DFT results

According to r2SCAN with HSE06's shift, a-As₂₆Ge₂₀P₁₄Te₄₀ (remark: a learned potential made the glass) has a refractive index at 1550 nm of 4.505.
At the r2SCAN with HSE06's shift level, a-Ge₂₃As₂₀In₆S₅₁ (remark: a learned potential made the glass) shows a refractive index at 1550 nm of 2.636.
At the r2SCAN with HSE06's shift level, a-Sb₃₄Te₃₆Se₃₀ (remark: a learned potential made the glass) shows a refractive index at 1550 nm of 4.591.
According to r2SCAN with HSE06's shift, a-Sb₅₄Ge₁₅Se₃₁ (remark: a learned potential made the glass) has a refractive index at 1550 nm of 5.000.
At the r2SCAN with HSE06's shift level, a-Sb₃₄Ge₃₁Te₃₅ (remark: a learned potential made the glass) shows a refractive index at 1550 nm of 5.149.
According to r2SCAN with HSE06's shift, amorphous Ge31Se48S21 (remark: a learned potential made the glass) has a refractive index at 1550 nm of 2.338.
At the r2SCAN with HSE06's shift level, a-Sb₃₆Ge₂₆Te₃₈ (remark: a learned potential made the glass) shows a refractive index at 1550 nm of 5.193.
At the r2SCAN with HSE06's shift level, a-Ge₁₃Sb₇Se₈₀ (remark: a learned potential made the glass) shows a refractive index at 1550 nm of 2.660.